Relaxed structures from a DFT study of these cases:
- H2 adsorbed on amorphous HfO2 with 6.7 OH per nm², carrying the product of Ru(chd)(CO)3 → Ru(chd)(CO)2* + CO
- the reaction Ru(chd)(CO)2* + H2 → Ru(chd)(CO)2(H2) (which leaves the surface) on amorphous HfO2 with 6.7 OH per nm², carrying the product of Ru(chd)(CO)3 → Ru(chd)(CO)2* + CO
- the reaction Ru(chd)(CO)2* + H2 → RuH(CO)2(chd·H)* (and then RuC8H10O2 leaves to the gas) on amorphous HfO2 with 6.7 OH per nm², carrying the product of Ru(chd)(CO)3 → Ru(chd)(CO)2* + CO
- the reaction Ru(chd)(CO)2* + H2 → Ru(chd)(CO)(H2)* + CO on amorphous HfO2 with 6.7 OH per nm², carrying the product of Ru(chd)(CO)3 → Ru(chd)(CO)2* + CO

They can include metastable forms and reference structures, such as a clean host or a free molecule. Learned potentials proposed many of the starting structures, and made any amorphous part.

A slab (C8H24Hf28O65Ru), relaxed in r2SCAN+rVV10 with the first 49 atoms held:
126
Lattice="11.0452 0 0 -0.3012 10.8186 0 0 0 30" pbc="T T F"
H 3.936 6.808 6
O 4.146 7.474 6.655
H 0.503 1.544 7.021
H 2.618 3.776 7.006
O 1.034 0.885 7.479
O 1.971 3.436 7.627
H 6.892 8.544 7.691
O 1.544 9.102 7.87
O 9.528 8.735 8.066
Hf 3.057 7.979 8.209
H 4.377 10.627 8.22
O 2.018 6.307 8.3
O 4.565 9.685 8.312
O 6.901 8.256 8.61
Hf -0.088 9.996 8.558
O 10.165 4.413 8.75
Hf 2.333 1.742 8.914
O 4.261 1.958 8.916
Hf 1.026 4.792 8.981
H 6.879 6.044 8.958
O 9.872 0.572 9.287
O 6.962 5.309 9.578
O 7.57 2.533 9.751
Hf 8.725 8.243 9.782
O 1.72 0.124 9.932
Hf 5.617 9.168 10.042
O 1.548 3.061 10.13
Hf 8.717 4.309 10.109
O 3.958 7.954 10.117
Hf 5.618 2.347 10.356
O 9.403 6.454 10.39
O 10.53 9.066 10.431
O 5.564 0.263 10.567
Hf 8.797 1.012 10.78
O 7.66 9.826 10.836
O 0.983 5.385 10.872
O 5.046 4.194 10.951
O 6.887 7.56 10.973
O 9.74 2.813 11.216
Hf 6.206 5.764 11.69
O 1.466 8.172 11.661
Hf 0.732 10.249 11.7
Hf -0.152 6.857 11.828
Hf 0.517 3.438 11.92
O 7.726 4.499 11.956
O 4.279 2.08 12.061
O 6.846 1.814 12.203
Hf 3.387 7.977 12.179
O 5.192 9.052 12.168
O 9.974 0.163 12.243
O 0.996 1.48 12.332
O 4.177 6.115 12.334
Hf 5.161 0.298 12.639
O 10.289 5.045 12.591
O 2.806 10.181 12.555
Hf 4.027 3.995 12.778
O 9.395 8.097 12.785
Hf 7.373 8.712 12.755
O 2.084 3.902 13.157
O 6.733 6.891 13.471
O 6.685 10.464 13.53
Hf 7.48 3.125 13.608
O 5.779 4.249 13.61
O 0.463 9.897 13.716
O 0.374 6.878 13.915
Hf 10.791 1.065 13.969
O 8.853 1.712 14.239
O -0.078 3.156 14.186
O 3.01 8.111 14.242
O 4.449 0.127 14.548
Hf 10.21 5.147 14.576
Hf 10.152 8.585 14.727
O 8.268 4.696 14.803
Hf 2.247 10.082 14.755
H 5.795 4.852 14.934
O 7.939 8.763 14.855
O 3.196 5.23 15.02
O 1.568 1.225 15.06
O 6.565 1.871 15.124
Hf 1.836 3.322 15.144
Hf 7.943 0.148 15.19
O 3.886 2.867 15.193
O 9.653 10.508 15.324
Hf 7.404 6.687 15.37
Hf 1.909 6.807 15.37
O 9.445 6.834 15.619
O 0.736 5.051 15.801
O 5.873 5.299 15.852
O 0.985 8.628 15.856
Hf 4.888 1.38 16.054
O 3.091 10.722 16.718
Hf 4.151 4.721 16.802
O 6.218 10.673 16.794
O 6.572 7.66 16.931
H 6.075 9.717 16.959
O 10.151 2.37 17.078
O 2.334 3.584 17.216
O 2.91 6.476 17.183
H 2.756 0.037 17.426
C 9.269 1.682 17.386
H 8.855 8.84 17.373
H 5.98 7.132 17.492
O 4.914 2.837 17.585
H 1.627 4.128 17.584
H -0.157 10.297 17.681
H 3.108 6.959 17.989
C 8.987 9.505 18.221
Ru 8.09 0.61 18.37
H 5.16 2.857 18.512
O 4.904 5.575 18.479
H 4.046 9.045 18.5
C 10.409 9.885 18.571
H -0.076 8.974 18.818
H 5.637 5.175 18.955
H 4.31 8.603 19.04
C 7.235 2.077 19.133
H 7.174 8.681 19.109
C 7.996 9.379 19.229
H 0.308 0.936 19.481
C 10.742 0.067 19.736
O 6.85 2.993 19.732
C 9.343 0.532 20.084
C 7.998 10.356 20.246
H -0.152 10.438 20.629
H 9.303 1.38 20.761
H 7.244 10.384 21.022

A slab (C8H24Hf28O65Ru), relaxed in r2SCAN+rVV10 with the first 49 atoms held:
126
Lattice="11.0452 0 0 -0.3012 10.8186 0 0 0 30" pbc="T T F"
H 3.936 6.808 6
O 4.146 7.474 6.655
H 0.503 1.544 7.021
H 2.618 3.776 7.006
O 1.034 0.885 7.479
O 1.971 3.436 7.627
H 6.892 8.544 7.691
O 1.544 9.102 7.87
O 9.528 8.735 8.066
Hf 3.057 7.979 8.209
H 4.377 10.627 8.22
O 2.018 6.307 8.3
O 4.565 9.685 8.312
O 6.901 8.256 8.61
Hf -0.088 9.996 8.558
O 10.165 4.413 8.75
Hf 2.333 1.742 8.914
O 4.261 1.958 8.916
Hf 1.026 4.792 8.981
H 6.879 6.044 8.958
O 9.872 0.572 9.287
O 6.962 5.309 9.578
O 7.57 2.533 9.751
Hf 8.725 8.243 9.782
O 1.72 0.124 9.932
Hf 5.617 9.168 10.042
O 1.548 3.061 10.13
Hf 8.717 4.309 10.109
O 3.958 7.954 10.117
Hf 5.618 2.347 10.356
O 9.403 6.454 10.39
O 10.53 9.066 10.431
O 5.564 0.263 10.567
Hf 8.797 1.012 10.78
O 7.66 9.826 10.836
O 0.983 5.385 10.872
O 5.046 4.194 10.951
O 6.887 7.56 10.973
O 9.74 2.813 11.216
Hf 6.206 5.764 11.69
O 1.466 8.172 11.661
Hf 0.732 10.249 11.7
Hf -0.152 6.857 11.828
Hf 0.517 3.438 11.92
O 7.726 4.499 11.956
O 4.279 2.08 12.061
O 6.846 1.814 12.203
Hf 3.387 7.977 12.179
O 5.192 9.052 12.168
O 9.974 0.163 12.244
O 0.995 1.48 12.332
O 4.177 6.115 12.333
Hf 5.161 0.298 12.639
O 10.29 5.045 12.591
O 2.806 10.18 12.554
Hf 4.027 3.995 12.776
O 9.395 8.097 12.785
Hf 7.373 8.711 12.755
O 2.085 3.9 13.158
O 6.733 6.891 13.471
O 6.685 10.463 13.531
Hf 7.479 3.124 13.609
O 5.778 4.248 13.61
O 0.463 9.897 13.716
O 0.375 6.877 13.915
Hf 10.791 1.065 13.969
O 8.852 1.712 14.239
O -0.078 3.156 14.188
O 3.01 8.112 14.242
O 4.446 0.133 14.545
Hf 10.21 5.147 14.576
Hf 10.152 8.585 14.727
O 8.268 4.696 14.803
Hf 2.248 10.082 14.755
H 5.794 4.851 14.933
O 7.937 8.762 14.856
O 3.196 5.231 15.022
O 1.567 1.226 15.061
O 6.565 1.87 15.126
Hf 1.836 3.322 15.146
Hf 7.942 0.148 15.19
O 3.886 2.869 15.201
O 9.652 10.508 15.324
Hf 7.404 6.686 15.371
Hf 1.909 6.808 15.37
O 9.445 6.834 15.619
O 0.736 5.051 15.802
O 5.873 5.298 15.852
O 0.983 8.627 15.856
Hf 4.887 1.378 16.056
O 3.1 10.711 16.712
Hf 4.152 4.717 16.8
O 6.22 10.674 16.797
O 6.577 7.653 16.939
H 6.071 9.718 16.961
O 10.129 2.391 17.079
O 2.332 3.586 17.219
O 2.917 6.479 17.182
C 9.257 1.693 17.389
H 8.858 8.841 17.366
H 2.484 10.806 17.444
H 5.99 7.118 17.499
O 4.914 2.833 17.589
H 1.624 4.132 17.583
H -0.157 10.305 17.654
H 3.104 6.942 18.002
C 8.996 9.505 18.214
Ru 8.092 0.605 18.376
H 5.156 2.853 18.516
O 4.903 5.57 18.479
C 10.42 9.891 18.549
H -0.059 8.983 18.79
H 5.631 5.17 18.962
C 7.227 2.059 19.149
H 7.195 8.674 19.118
C 8.016 9.374 19.23
H 0.319 0.946 19.451
C 10.762 0.073 19.714
O 6.834 2.969 19.753
C 9.364 0.529 20.079
C 8.025 10.35 20.249
H -0.116 10.446 20.6
H 9.327 1.376 20.759
H 7.278 10.376 21.032
H 7.137 2.003 22.48
H 7.448 1.604 23.024

A slab (C8H22Hf28O65Ru), relaxed in r2SCAN+rVV10 with the first 49 atoms held:
124
Lattice="11.0452 0 0 -0.3012 10.8186 0 0 0 30" pbc="T T F"
H 3.936 6.808 6
O 4.146 7.474 6.655
H 0.503 1.544 7.021
H 2.618 3.776 7.006
O 1.034 0.885 7.479
O 1.971 3.436 7.627
H 6.892 8.544 7.691
O 1.544 9.102 7.87
O 9.528 8.735 8.066
Hf 3.057 7.979 8.209
H 4.377 10.627 8.22
O 2.018 6.307 8.3
O 4.565 9.685 8.312
O 6.901 8.256 8.61
Hf -0.088 9.996 8.558
O 10.165 4.413 8.75
Hf 2.333 1.742 8.914
O 4.261 1.958 8.916
Hf 1.026 4.792 8.981
H 6.879 6.044 8.958
O 9.872 0.572 9.287
O 6.962 5.309 9.578
O 7.57 2.533 9.751
Hf 8.725 8.243 9.782
O 1.72 0.124 9.932
Hf 5.617 9.168 10.042
O 1.548 3.061 10.13
Hf 8.717 4.309 10.109
O 3.958 7.954 10.117
Hf 5.618 2.347 10.356
O 9.403 6.454 10.39
O 10.53 9.066 10.431
O 5.564 0.263 10.567
Hf 8.797 1.012 10.78
O 7.66 9.826 10.836
O 0.983 5.385 10.872
O 5.046 4.194 10.951
O 6.887 7.56 10.973
O 9.74 2.813 11.216
Hf 6.206 5.764 11.69
O 1.466 8.172 11.661
Hf 0.732 10.249 11.7
Hf -0.152 6.857 11.828
Hf 0.517 3.438 11.92
O 7.726 4.499 11.956
O 4.279 2.08 12.061
O 6.846 1.814 12.203
Hf 3.387 7.977 12.179
O 5.192 9.052 12.168
O 9.946 0.171 12.278
O 4.187 6.124 12.348
O 0.982 1.487 12.35
O 2.767 10.18 12.54
Hf 5.175 0.302 12.635
O 10.291 5.045 12.596
Hf 4.044 3.961 12.822
O 9.406 8.098 12.792
Hf 7.385 8.725 12.752
O 2.074 3.993 13.141
O 6.753 6.917 13.481
O 6.684 10.466 13.531
Hf 7.493 3.127 13.606
O 5.82 4.296 13.603
O 0.419 9.919 13.732
O 0.378 6.887 13.92
Hf 10.779 1.074 13.993
O -0.072 3.156 14.193
O 3.01 8.122 14.238
O 8.85 1.7 14.288
O 4.42 0.098 14.503
Hf 10.238 5.149 14.577
Hf 10.159 8.585 14.743
Hf 2.237 10.084 14.738
O 8.299 4.69 14.813
O 3.871 2.813 14.881
H 5.826 4.854 14.93
O 7.989 8.806 14.855
O 1.549 1.239 15.066
O 6.538 1.889 15.078
Hf 1.878 3.325 15.094
O 3.263 5.267 15.069
Hf 7.889 0.146 15.228
Hf 7.432 6.689 15.369
Hf 1.926 6.807 15.36
O 9.681 10.54 15.521
O 9.469 6.832 15.617
O 0.789 5.038 15.78
O 0.987 8.626 15.844
O 5.919 5.304 15.855
Hf 4.828 1.413 15.972
O 6.016 10.686 16.604
O 3.028 10.786 16.683
Hf 4.209 4.844 16.85
O 6.635 7.647 16.936
H 5.851 9.763 16.856
O 2.56 3.49 17.127
O 2.89 6.547 17.206
H 2.631 0.178 17.312
O 5.076 2.961 17.44
H 6.071 7.146 17.55
H 10.237 7.87 17.592
Ru 9.933 0.472 17.664
C 8.345 1.476 17.673
C 10.691 2.177 17.659
H 5.998 2.972 17.74
H 1.829 3.81 17.671
O -0.045 3.243 17.994
H 3.033 7.047 18.014
H 1.173 8.855 18.14
O 7.619 2.256 18.15
H 8.03 8.862 18.235
O 4.938 5.756 18.499
C 10.161 8.362 18.561
C 8.97 9.29 18.577
C 0.427 9.08 18.902
C 0.214 10.574 18.977
H 1.418 0.36 19.054
H 5.585 5.311 19.051
H 9.965 7.551 19.275
C 8.916 10.36 19.494
C 10.432 0.256 19.712
H 0.822 8.734 19.865
H 7.982 10.735 19.896
H 10.465 1.129 20.353

A slab (C8H24Hf28O65Ru), relaxed in r2SCAN+rVV10 with the first 49 atoms held:
126
Lattice="11.0452 0 0 -0.3012 10.8186 0 0 0 30" pbc="T T F"
H 3.936 6.808 6
O 4.146 7.474 6.655
H 0.503 1.544 7.021
H 2.618 3.776 7.006
O 1.034 0.885 7.479
O 1.971 3.436 7.627
H 6.892 8.544 7.691
O 1.544 9.102 7.87
O 9.528 8.735 8.066
Hf 3.057 7.979 8.209
H 4.377 10.627 8.22
O 2.018 6.307 8.3
O 4.565 9.685 8.312
O 6.901 8.256 8.61
Hf -0.088 9.996 8.558
O 10.165 4.413 8.75
Hf 2.333 1.742 8.914
O 4.261 1.958 8.916
Hf 1.026 4.792 8.981
H 6.879 6.044 8.958
O 9.872 0.572 9.287
O 6.962 5.309 9.578
O 7.57 2.533 9.751
Hf 8.725 8.243 9.782
O 1.72 0.124 9.932
Hf 5.617 9.168 10.042
O 1.548 3.061 10.13
Hf 8.717 4.309 10.109
O 3.958 7.954 10.117
Hf 5.618 2.347 10.356
O 9.403 6.454 10.39
O 10.53 9.066 10.431
O 5.564 0.263 10.567
Hf 8.797 1.012 10.78
O 7.66 9.826 10.836
O 0.983 5.385 10.872
O 5.046 4.194 10.951
O 6.887 7.56 10.973
O 9.74 2.813 11.216
Hf 6.206 5.764 11.69
O 1.466 8.172 11.661
Hf 0.732 10.249 11.7
Hf -0.152 6.857 11.828
Hf 0.517 3.438 11.92
O 7.726 4.499 11.956
O 4.279 2.08 12.061
O 6.846 1.814 12.203
Hf 3.387 7.977 12.179
O 5.192 9.052 12.168
O 9.974 0.163 12.243
O 0.995 1.48 12.332
O 4.177 6.115 12.333
Hf 5.161 0.297 12.64
O 10.289 5.045 12.591
O 2.807 10.181 12.554
Hf 4.027 3.994 12.778
O 9.395 8.098 12.784
Hf 7.373 8.712 12.755
O 2.084 3.903 13.157
O 6.733 6.891 13.47
O 6.684 10.463 13.531
Hf 7.48 3.124 13.608
O 5.78 4.249 13.609
O 0.463 9.897 13.716
O 0.375 6.878 13.915
Hf 10.79 1.065 13.969
O 8.852 1.712 14.24
O -0.078 3.157 14.187
O 3.01 8.112 14.242
O 4.447 0.128 14.548
Hf 10.21 5.147 14.576
Hf 10.152 8.585 14.726
O 8.269 4.696 14.803
Hf 2.247 10.083 14.756
H 5.794 4.851 14.934
O 7.939 8.762 14.854
O 3.197 5.232 15.022
O 1.566 1.226 15.061
O 6.565 1.871 15.124
Hf 1.837 3.322 15.144
Hf 7.942 0.147 15.191
O 3.886 2.868 15.19
O 9.653 10.509 15.325
Hf 7.405 6.686 15.369
Hf 1.909 6.809 15.37
O 9.445 6.834 15.619
O 0.737 5.051 15.801
O 5.873 5.298 15.852
O 0.985 8.628 15.855
Hf 4.887 1.381 16.053
O 3.09 10.723 16.717
Hf 4.152 4.723 16.803
O 6.215 10.669 16.792
O 6.575 7.658 16.931
H 6.069 9.713 16.955
O 10.122 2.388 17.085
O 2.335 3.586 17.216
O 2.913 6.481 17.183
H 2.755 0.038 17.426
C 9.253 1.686 17.394
H 8.864 8.838 17.364
H 5.983 7.13 17.492
O 4.914 2.839 17.584
H 1.626 4.128 17.584
H -0.153 10.301 17.676
H 3.111 6.969 17.986
C 8.994 9.501 18.214
Ru 8.085 0.595 18.375
H 5.162 2.855 18.51
O 4.906 5.579 18.479
H 4.126 9.07 18.559
C 10.415 9.884 18.565
H -0.067 8.975 18.808
H 5.636 5.177 18.957
H 4.383 8.576 19.055
H 7.189 8.66 19.102
C 7.214 2.046 19.151
C 8.006 9.362 19.223
H 0.306 0.935 19.481
C 10.745 0.061 19.734
O 6.823 2.954 19.758
C 9.343 0.517 20.086
C 8.004 10.335 20.245
H -0.144 10.431 20.624
H 9.3 1.363 20.767
H 7.251 10.355 21.022

A slab (C8H24Hf28O65Ru), relaxed in r2SCAN+rVV10 with the first 49 atoms held:
126
Lattice="11.0452 0 0 -0.3012 10.8186 0 0 0 30" pbc="T T F"
H 3.936 6.808 6
O 4.146 7.474 6.655
H 0.503 1.544 7.021
H 2.618 3.776 7.006
O 1.034 0.885 7.479
O 1.971 3.436 7.627
H 6.892 8.544 7.691
O 1.544 9.102 7.87
O 9.528 8.735 8.066
Hf 3.057 7.979 8.209
H 4.377 10.627 8.22
O 2.018 6.307 8.3
O 4.565 9.685 8.312
O 6.901 8.256 8.61
Hf -0.088 9.996 8.558
O 10.165 4.413 8.75
Hf 2.333 1.742 8.914
O 4.261 1.958 8.916
Hf 1.026 4.792 8.981
H 6.879 6.044 8.958
O 9.872 0.572 9.287
O 6.962 5.309 9.578
O 7.57 2.533 9.751
Hf 8.725 8.243 9.782
O 1.72 0.124 9.932
Hf 5.617 9.168 10.042
O 1.548 3.061 10.13
Hf 8.717 4.309 10.109
O 3.958 7.954 10.117
Hf 5.618 2.347 10.356
O 9.403 6.454 10.39
O 10.53 9.066 10.431
O 5.564 0.263 10.567
Hf 8.797 1.012 10.78
O 7.66 9.826 10.836
O 0.983 5.385 10.872
O 5.046 4.194 10.951
O 6.887 7.56 10.973
O 9.74 2.813 11.216
Hf 6.206 5.764 11.69
O 1.466 8.172 11.661
Hf 0.732 10.249 11.7
Hf -0.152 6.857 11.828
Hf 0.517 3.438 11.92
O 7.726 4.499 11.956
O 4.279 2.08 12.061
O 6.846 1.814 12.203
Hf 3.387 7.977 12.179
O 5.192 9.052 12.168
O 9.983 0.174 12.241
O 1.01 1.492 12.345
O 4.183 6.125 12.346
Hf 5.17 0.298 12.637
O 10.284 5.05 12.601
O 2.797 10.189 12.56
Hf 4.035 3.96 12.811
O 9.401 8.107 12.789
Hf 7.376 8.712 12.754
O 2.069 4.01 13.149
O 6.75 6.9 13.474
O 6.699 10.47 13.525
Hf 7.485 3.146 13.593
O 5.802 4.298 13.61
O 0.458 9.905 13.719
O 0.376 6.879 13.923
Hf 10.783 1.07 13.975
O -0.068 3.16 14.173
O 2.999 8.113 14.245
O 8.847 1.729 14.255
O 4.482 0.051 14.548
Hf 10.224 5.147 14.588
Hf 10.148 8.601 14.73
O 3.843 2.794 14.842
O 8.283 4.7 14.821
Hf 2.245 10.08 14.752
H 5.796 4.886 14.939
O 7.942 8.772 14.861
O 1.541 1.233 15.079
O 6.535 1.889 15.075
Hf 1.85 3.327 15.096
O 3.232 5.268 15.1
Hf 7.923 0.168 15.197
O 9.637 10.523 15.33
Hf 7.431 6.712 15.378
Hf 1.894 6.821 15.372
O 9.47 6.844 15.628
O 0.766 5.023 15.81
Hf 4.811 1.458 15.942
O 5.885 5.344 15.859
O 0.986 8.645 15.859
O 3.362 0.001 16.706
O 6.168 10.779 16.791
Hf 4.181 4.899 16.871
O 6.641 7.661 16.963
H 5.983 9.843 16.995
O 10.086 2.473 17.101
O 2.571 3.462 17.146
O 2.858 6.573 17.226
H 2.687 0.212 17.358
C 9.19 1.8 17.408
O 5.161 3.041 17.362
H 6.116 3.181 17.402
H 8.778 8.964 17.361
H 6.075 7.147 17.564
H 1.853 3.77 17.712
H -0.226 10.414 17.656
H 2.999 7.116 18.005
C 8.919 9.629 18.207
Ru 8.016 0.717 18.383
O 4.929 5.784 18.527
H 4.01 9.147 18.505
C 10.346 10 18.549
H -0.141 9.087 18.789
H 4.303 8.639 18.967
H 5.54 5.29 19.083
H 7.124 8.785 19.119
C 7.125 2.138 19.235
C 7.941 9.489 19.229
H 0.252 1.048 19.459
C 10.689 0.178 19.717
O 6.768 3.014 19.897
C 9.293 0.64 20.08
C 7.955 10.459 20.251
H -0.194 10.547 20.604
H 9.258 1.484 20.764
H 7.209 10.482 21.035

A slab (C7H24Hf28O64Ru), relaxed in r2SCAN+rVV10 with the first 49 atoms held:
124
Lattice="11.0452 0 0 -0.3012 10.8186 0 0 0 30" pbc="T T F"
H 3.936 6.808 6
O 4.146 7.474 6.655
H 0.503 1.544 7.021
H 2.618 3.776 7.006
O 1.034 0.885 7.479
O 1.971 3.436 7.627
H 6.892 8.544 7.691
O 1.544 9.102 7.87
O 9.528 8.735 8.066
Hf 3.057 7.979 8.209
H 4.377 10.627 8.22
O 2.018 6.307 8.3
O 4.565 9.685 8.312
O 6.901 8.256 8.61
Hf -0.088 9.996 8.558
O 10.165 4.413 8.75
Hf 2.333 1.742 8.914
O 4.261 1.958 8.916
Hf 1.026 4.792 8.981
H 6.879 6.044 8.958
O 9.872 0.572 9.287
O 6.962 5.309 9.578
O 7.57 2.533 9.751
Hf 8.725 8.243 9.782
O 1.72 0.124 9.932
Hf 5.617 9.168 10.042
O 1.548 3.061 10.13
Hf 8.717 4.309 10.109
O 3.958 7.954 10.117
Hf 5.618 2.347 10.356
O 9.403 6.454 10.39
O 10.53 9.066 10.431
O 5.564 0.263 10.567
Hf 8.797 1.012 10.78
O 7.66 9.826 10.836
O 0.983 5.385 10.872
O 5.046 4.194 10.951
O 6.887 7.56 10.973
O 9.74 2.813 11.216
Hf 6.206 5.764 11.69
O 1.466 8.172 11.661
Hf 0.732 10.249 11.7
Hf -0.152 6.857 11.828
Hf 0.517 3.438 11.92
O 7.726 4.499 11.956
O 4.279 2.08 12.061
O 6.846 1.814 12.203
Hf 3.387 7.977 12.179
O 5.192 9.052 12.168
O 9.967 0.164 12.249
O 0.99 1.481 12.337
O 4.176 6.113 12.333
Hf 5.161 0.299 12.641
O 10.3 5.041 12.599
O 2.803 10.179 12.552
Hf 7.382 8.715 12.746
Hf 4.027 3.995 12.772
O 9.402 8.095 12.783
O 2.085 3.897 13.163
O 6.73 6.895 13.46
O 6.691 10.464 13.521
Hf 7.481 3.122 13.61
O 5.772 4.237 13.617
O 0.459 9.899 13.721
O 0.375 6.876 13.923
Hf 10.787 1.065 13.977
O -0.076 3.154 14.215
O 3.007 8.112 14.242
O 8.855 1.722 14.255
O 4.438 0.143 14.54
Hf 10.21 5.143 14.587
Hf 10.154 8.585 14.739
O 8.259 4.716 14.759
O 7.952 8.765 14.838
Hf 2.247 10.087 14.759
H 5.81 4.836 14.938
O 3.207 5.226 15.032
O 1.556 1.226 15.076
O 6.561 1.85 15.119
Hf 7.938 0.136 15.186
O 3.88 2.844 15.221
Hf 1.85 3.328 15.152
Hf 7.399 6.695 15.349
O 9.648 10.515 15.345
Hf 1.91 6.81 15.373
O 9.439 6.829 15.617
O 0.746 5.045 15.814
O 5.891 5.295 15.851
O 0.985 8.629 15.864
Hf 4.898 1.368 16.071
O 6.227 10.56 16.729
O 3.102 10.714 16.715
Hf 4.173 4.741 16.809
O 6.482 7.725 16.83
H 6.119 9.585 16.866
O 2.384 3.573 17.231
O 2.905 6.487 17.186
O 8.951 3.123 17.291
H 5.903 7.216 17.421
H 8.944 8.625 17.39
H 2.49 10.789 17.453
H 10.451 0.014 17.612
C 8.389 2.161 17.62
O 5.054 2.903 17.564
H 1.696 4.108 17.645
H 3.11 6.969 17.991
H 5.854 2.952 18.094
C 9.434 10.47 18.342
C 9.267 8.97 18.376
Ru 7.776 0.608 18.463
O 4.918 5.674 18.452
H 10.238 8.49 18.557
H 6.153 1.033 19.021
H 5.633 5.313 18.979
H 7.521 7.841 18.966
H 6.744 1.565 19.432
C 8.223 8.542 19.414
C 9.6 0.428 19.542
H 10.198 1.307 19.749
C 7.475 9.741 19.961
H 8.708 8.021 20.25
C 8.532 0.044 20.397
H 6.562 9.525 20.508
H 8.269 0.65 21.256

A slab (C8H24Hf28O65Ru), relaxed in r2SCAN+rVV10 with the first 49 atoms held:
126
Lattice="11.0452 0 0 -0.3012 10.8186 0 0 0 30" pbc="T T F"
H 3.936 6.808 6
O 4.146 7.474 6.655
H 0.503 1.544 7.021
H 2.618 3.776 7.006
O 1.034 0.885 7.479
O 1.971 3.436 7.627
H 6.892 8.544 7.691
O 1.544 9.102 7.87
O 9.528 8.735 8.066
Hf 3.057 7.979 8.209
H 4.377 10.627 8.22
O 2.018 6.307 8.3
O 4.565 9.685 8.312
O 6.901 8.256 8.61
Hf -0.088 9.996 8.558
O 10.165 4.413 8.75
Hf 2.333 1.742 8.914
O 4.261 1.958 8.916
Hf 1.026 4.792 8.981
H 6.879 6.044 8.958
O 9.872 0.572 9.287
O 6.962 5.309 9.578
O 7.57 2.533 9.751
Hf 8.725 8.243 9.782
O 1.72 0.124 9.932
Hf 5.617 9.168 10.042
O 1.548 3.061 10.13
Hf 8.717 4.309 10.109
O 3.958 7.954 10.117
Hf 5.618 2.347 10.356
O 9.403 6.454 10.39
O 10.53 9.066 10.431
O 5.564 0.263 10.567
Hf 8.797 1.012 10.78
O 7.66 9.826 10.836
O 0.983 5.385 10.872
O 5.046 4.194 10.951
O 6.887 7.56 10.973
O 9.74 2.813 11.216
Hf 6.206 5.764 11.69
O 1.466 8.172 11.661
Hf 0.732 10.249 11.7
Hf -0.152 6.857 11.828
Hf 0.517 3.438 11.92
O 7.726 4.499 11.956
O 4.279 2.08 12.061
O 6.846 1.814 12.203
Hf 3.387 7.977 12.179
O 5.192 9.052 12.168
O 9.974 0.163 12.243
O 0.995 1.48 12.332
O 4.177 6.115 12.334
Hf 5.161 0.298 12.639
O 10.29 5.045 12.591
O 2.806 10.181 12.555
Hf 4.027 3.994 12.778
O 9.395 8.097 12.785
Hf 7.373 8.712 12.755
O 2.084 3.903 13.157
O 6.733 6.891 13.47
O 6.685 10.464 13.53
Hf 7.48 3.125 13.608
O 5.78 4.249 13.609
O 0.463 9.897 13.716
O 0.375 6.878 13.915
Hf 10.79 1.065 13.969
O 8.852 1.712 14.239
O -0.078 3.157 14.188
O 3.011 8.112 14.242
O 4.448 0.127 14.548
Hf 10.21 5.147 14.577
Hf 10.152 8.585 14.726
O 8.269 4.696 14.803
Hf 2.247 10.082 14.755
H 5.795 4.851 14.934
O 7.939 8.763 14.855
O 3.197 5.231 15.022
O 1.566 1.226 15.061
O 6.565 1.871 15.124
Hf 1.837 3.322 15.145
Hf 7.942 0.147 15.19
O 3.886 2.868 15.192
O 9.653 10.509 15.324
Hf 7.405 6.686 15.369
Hf 1.909 6.809 15.37
O 9.445 6.834 15.619
O 0.736 5.051 15.802
O 5.873 5.298 15.852
O 0.984 8.628 15.855
Hf 4.888 1.381 16.054
O 3.091 10.723 16.717
Hf 4.152 4.722 16.802
O 6.216 10.669 16.792
O 6.574 7.659 16.931
H 6.071 9.712 16.955
O 10.123 2.386 17.086
O 2.334 3.585 17.217
O 2.914 6.48 17.183
H 2.757 0.037 17.428
C 9.25 1.687 17.393
H 8.861 8.838 17.363
H 5.981 7.131 17.492
O 4.914 2.838 17.585
H 1.627 4.13 17.582
H -0.161 10.31 17.663
H 3.114 6.964 17.988
C 8.994 9.5 18.213
Ru 8.084 0.596 18.375
H 5.153 2.855 18.513
O 4.905 5.577 18.479
H 4.106 9.09 18.509
C 10.415 9.89 18.555
H -0.061 8.983 18.794
H 5.636 5.176 18.956
H 4.374 8.639 19.04
H 7.191 8.662 19.105
C 7.214 2.046 19.153
C 8.009 9.363 19.224
H 0.305 0.942 19.468
C 10.748 0.067 19.724
O 6.819 2.952 19.762
C 9.348 0.519 20.083
C 8.011 10.336 20.245
H -0.134 10.438 20.611
H 9.306 1.364 20.765
H 7.26 10.356 21.026
